Calculated properties

## RbPb2NpBr8 in P2/m
r2SCAN+U results
electric field gradient Vzz at Rb: 1.32 ×10²¹ V/m²
ηQ(Rb): 0.63
magnitude of e²qQ/h at the Rb site: 4.26 MHz
highest ν_NQR(Rb): 2.26 MHz
electric field gradient Vzz at Pb: -8.31 ×10²¹ V/m²
ηQ(Pb): 0.77

## monoclinic BaInAl in C2/m, No. 12
r2SCAN meta-GGA results
maximum ρλ over the transport axes: 114 ×10⁻¹⁶ Ω m²

## CrPd12Au3 in P4/mmm
r2SCAN meta-GGA results
magnetization M: 0.00 μB per atom

## TaNbAu in P21/m
r2SCAN meta-GGA results
abs. cross section per particle volume (small sphere in water, 400–700 nm): 13 μm²/μm³
abs. cross section per particle volume (small sphere in water, 700–1350 nm): 3.7 μm²/μm³

## monoclinic NaAc2TaO6 in P21/c, No. 14
r2SCAN meta-GGA results
minimum tantalum–oxygen bond distance d_min: 1.99 Å
minimum sodium–oxygen bond distance d_min: 2.33 Å
minimum actinium–oxygen bond distance d_min: 2.48 Å

## RbPaI6 in C2/m
r2SCAN + SOC results
spin splitting of the valence band: 0.00 meV
linear spin-splitting coefficient for holes: 0.00 eV Å
spin splitting ΔCB: 0.00 meV
conduction-band spin-splitting coefficient α: 0.00 eV Å

## rhombohedral Nb3Mo3Si2 in R32, No. 155
r2SCAN meta-GGA results
V/N: 15.5 Å³/atom

## WRhB in Cmcm
r2SCAN meta-GGA results
remark: metallic, and in good metals electrons carry most of the heat
Pugh's ductility index (B/G): 2.25
longitudinal wave velocity: 5.93 km/s
transverse elastic wave velocity vt: 3.13 km/s
mean sound velocity vm: 3.50 km/s
ΘD: 461 K
κph,min: 1.3 W m-1 K-1

## hexagonal NdAuPb in P63/mmc, No. 194
r2SCAN meta-GGA results
V/N: 26.4 Å³/atom

## monoclinic CrRuRh4 in C2/m, No. 12
r2SCAN meta-GGA results
heat of formation: -0.05 eV atom⁻¹

## trigonal ordered Cs1.5K0.5HgCl4 in P-3m1, No. 164
r2SCAN+rVV10 shifted to the HSE06 gap results
static refractive index n(0): 1.68
high-frequency dielectric constant ε∞: 2.82
refractive index n (λ = 589 nm): 1.71
Δn(λ → ∞): 0.078
refractive-index anisotropy at 589 nm: 0.085
Abbe number: 31

## cubic CaScZnGa in F-43m, No. 216
r2SCAN meta-GGA results
remark: metallic, and in good metals electrons carry most of the heat
electronic contribution to the thermal conductivity at 300 K (Wiedemann–Franz law): 30 W m-1 K-1
Pugh's ductility index (B/G): 1.52
longitudinal wave velocity: 5.06 km/s
transverse elastic wave velocity vt: 3.00 km/s
mean sound velocity vm: 3.32 km/s
ΘD: 358 K
κph,min: 0.81 W m-1 K-1

## hexagonal FeInO3 in P63/mmc
r2SCAN+U results
magnetization M: 0.00 μB per atom

## monoclinic MnCr2Se3S in Cm, No. 8
r2SCAN meta-GGA results
elastic stiffness constant C44: 36.9 GPa
elastic stiffness constant C55: 30.9 GPa
elastic stiffness constant C66: 41.3 GPa
elastic stiffness constant C15: -2.9 GPa
elastic stiffness constant C25: -5.0 GPa
elastic stiffness constant C35: -10.9 GPa

## Sn3Se2Cl2 in C2/m
HSE06 hybrid DFT results
calculated electronic band gap: 0.98 eV

## tetragonal YMgSb2 in P4/nmm, No. 129
r2SCAN+rVV10 results
n(Y 4d) per atom summed over filled states: 2.2
barycentre of the filled part of the Y 4d band referenced to the Fermi energy: -2.92 eV
n(Sb 5s) per atom summed over filled states: 1.6
barycentre of the filled part of the Sb 5s band referenced to the Fermi energy: -9.94 eV
n(Sb 5p) per atom summed over filled states: 3.9
barycentre of the filled part of the Sb 5p band referenced to the Fermi energy: -3.38 eV

## tetragonal Ba2Mg3AgGe4 in P-4m2, No. 115
r2SCAN meta-GGA results
density: 5.09 g cm⁻³

## Rh2CdIn in Fm-3m
r2SCAN meta-GGA results
minimum rhodium–cadmium bond distance d_min: 2.77 Å
minimum rhodium–indium bond distance d_min: 2.77 Å

## orthorhombic Mn2CoGa in Imm2, No. 44
r2SCAN meta-GGA results
compression modulus: 115 GPa

## tetragonal CaAgSb2 in P4/nmm, No. 129
r2SCAN+rVV10 results
visible light transmittance of a 10 nm film: 67 %
hyperbolic spectral bandwidth Δ(ħω): 0.00 eV
average interband ε₂ between 800 and 2500 nm: 37

## tetragonal La2Pd3Ga4Sn in P-4m2, No. 115
r2SCAN meta-GGA results
minimum palladium–gallium bond distance d_min: 2.46 Å
minimum gallium–tin bond distance d_min: 2.71 Å
minimum lanthanum–gallium bond distance d_min: 3.31 Å

## wesselsite (SrCuSi4O10)
r2SCAN+U results
minimum silicon–oxygen bond distance d_min: 1.59 Å
minimum copper–oxygen bond distance d_min: 1.93 Å
minimum strontium–oxygen bond distance d_min: 2.53 Å

## Au2(Se2O5)(SeO3)2 in C2/c
HSE06 hybrid DFT results
calculated electronic band gap: 2.99 eV

## orthorhombic MgSnP14 in Pnma, No. 62
r2SCAN meta-GGA results
cohesion energy: 3.41 eV atom⁻¹
density: 2.66 g cm⁻³
ΔEf with SOC: -0.135 eV atom⁻¹